1. O interstitial near the amorphous Al<sub>2</sub>O<sub>3</sub>/amorphous InGa<sub>3</sub>Zn<sub>2</sub>O<sub>8</sub> interface, 4.4 Å into the amorphous InGa3Zn2O8 from interface 1, bonded to 1 In + 2 O at charge +2, bonded to 1 Ga + 1 In + 1 Zn at charge -2: HSE06 (remark: one site in one model; its depth differs with its charge; this method missed its lab check) transition level above valence band of amorphous InGa3Zn2O8 (+2/+1) 1.10 eV, transition level below conduction band of amorphous InGa3Zn2O8 (+2/+1) 1.77 eV, transition level above valence band of amorphous Al2O3 (+2/+1) 0.86 eV, transition level below conduction band of amorphous Al2O3 (+2/+1) 4.58 eV, transition level above valence band of amorphous InGa3Zn2O8 (+1/0) 1.22 eV, transition level below conduction band of amorphous InGa3Zn2O8 (+1/0) 1.64 eV